Computed values

Task: estimate the HSE06 result for a (010) film of NbPd2 (about 10 Å thick).
Answer: calculated band gap Eg 0.0 eV

Q: What does HSEsol give for the (110) Ni5CuAl4 surface in P4/mmm, No. 123 (4.1 Å film)?
A: The DOS near EF (about ±0.2 eV) is 0.421 states/eV per atom.

Q: What does HSE06 give for Sn3GeO8 in C222, No. 21?
A: The calculated largest energy gap near the Fermi level is 3.261 eV and the calculated occupied-unoccupied gap is 3.261 eV.

Task: estimate the rVV10 result for neutral Al on the Pt site (site 1 of 2) in Pt3Cu2Al10 in C2/m, No. 12 (45-atom cell).
Answer: DOS near EF (about ±0.4 eV) 0.335 states/eV per atom

Task: estimate the r²SCAN result for V6CuAg3 in Amm2, No. 38.
Answer: DOS near EF (about ±0.4 eV) 0.796 states/eV per atom and energy of mixing ΔE_mix (reference states: V3Cu2 and V3Ag2, both in space group I4/mmm) 30.68 meV/atom

Task: estimate the PBEsol result for RhPd4Cu5 in P4/mmm, No. 123.
Answer: DOS near EF (about ±0.4 eV) 1.101 states/eV per atom, spin polarization near the Fermi level -10.24 % and largest local magnetic moment (spin contribution) 0.696 μ_B

Task: estimate the HISS result for Bi substituting for Ge (8-fold site) in La2ScRh4Ge3 in C222 (1 in 9).
Answer: DOS near EF (about ±0.4 eV) 0.388 states/eV per atom

Task: estimate the PBEsol+DMFT result for Co4CuGa5 in P4/mmm, No. 123.
Answer: calculated band gap Eg 0.0 eV

Q: What does BLYP give for TaIr5 in Cmmm, No. 65?
A: The calculated band gap Eg is 0.0 eV.

Task: estimate the PBEsol result for the (010) NbCoP surface in Pnma, No. 62 (3.6 Å film).
Answer: WF 4.5 eV

Task: estimate the r2SCAN+rVV10 result for a neutral Sn vacancy in SnMoTe4 in P-6m2 (24-atom cell).
Answer: DOS near EF (about ±0.4 eV) 0.371 states/eV per atom

Task: estimate the HSE06 result for the (11-20) surface of YAlCO in P63mc (3.4 Å film).
Answer: surface energy γ 1.4 J m⁻²

Q: What does HSE06 give for the (100) MgScHf surface in P4/nmm, No. 129 (11.1 Å film)?
A: The calculated band gap Eg is 0.0 eV.

Q: What does r2SCAN+D3(BJ) give for LaPd4Sn6 in I-42m, No. 121?
A: The enthalpy of formation is -0.5 eV per atom.

Q: What does PBEsol give for a neutral vacant Si site in Pd2Si in P4/nmm, No. 129 (24-atom cell, Si-rich)?
A: The defect formation energy is 2.8 eV.

Task: estimate the PBEsol result for Al substituting for B (site 3 of 4) in Ga2B4As3Sb3 in P3m1 (1 in 12).
Answer: energy of substitution 0.2 eV

Q: What does r2SCAN+rVV10 give for the (100) ZrTiGeSi3 surface in C2, No. 5 (4.3 Å film)?
A: The WF is 4.1 eV.

Q: What does PET-MAD-S 1.6 (machine-learned potential) give for Ir3PtAl4 in P4/mmm, No. 123?
A: The lowest ω_opt(Γ) (< 0 if imaginary) is 55.52 1/cm.

Q: What does PBEsol give for Ta2FeIr2NiZn2 in P-4m2, No. 115?
A: The unit cell dimension a is 4.001 Å and the c lattice constant is 6.859 Å.

Task: estimate the PBEsol result for AuBiTe in P213, No. 198.
Answer: lowest ω_opt(Γ) (< 0 if imaginary) 34.21 1/cm

Q: What does PBEsol+SOC give for a Ru-on-Sr substitution (4-fold site) in SrHfO3 in Cmcm, No. 63 (1 in 8)?
A: The calculated largest energy gap near the Fermi level is 0.779 eV and the calculated occupied-unoccupied gap is 0.405 eV.
Experiment gives undoped SrHfO3 (cubic perovskite, Pm-3m) a band gap of 6.1 eV.

Q: What does r2SCAN+D3(BJ) give for Sn substituting for Bi (site 2 of 3) in Bi3SbTe6 in P21/m (1 in 12) (remark: doubtful: it includes the strain energy of another functional's geometry)?
A: The energy of substitution is 0.3 eV.

Q: What does r²SCAN give for a Ge-on-Si substitution in MgScAu2Si2 in Amm2, No. 38 (1 in 8)?
A: The energy of substitution is 0.1 eV.

Task: estimate the LDA result for the (001) NiAu2Zn2 surface in C2/m, No. 12 (15.9 Å film).
Answer: DOS near EF (about ±0.2 eV) 0.430 states/eV per atom

Task: estimate the rVV10 result for Sn4PtS9Se in Cm, No. 8.
Answer: enthalpy of formation -0.5 eV per atom

Task: estimate the HSE06 result for an Au-on-Ag substitution in NiAgCu2In2 in P3m1, No. 156 (1 in 6).
Answer: energy of substitution -0.4 eV

Q: What does TM give for the (110) Pd8Sn surface in I4/mmm, No. 139 (17.6 Å film)?
A: The DOS near EF (about ±0.2 eV) is 1.111 states/eV per atom.

Task: estimate the optB86b-vdW result for NiBiTe in Pmn21.
Answer: DOS near EF (about ±0.4 eV) 0.538 states/eV per atom

Task: estimate the HSE06 result for the (100) surface of BaPdGeSi2 in I4mm (8.8 Å film).
Answer: calculated band gap Eg 0.0 eV

Q: What does PBEsol give for a neutral vacant Cd site (site 4 of 6) in Cd3HgS4 in P1, No. 1 (32-atom cell, from the pure elements)?
A: The defect formation energy is 3.9 eV.

Q: What does r²SCAN give for Hf5Pt3 in P63/mcm, No. 193?
A: The DOS near EF (about ±0.4 eV) is 0.768 states/eV per atom.

Task: estimate the HSE06 result for Au8Ag3Al2 in Cmmm, No. 65.
Answer: calculated band gap Eg 0.0 eV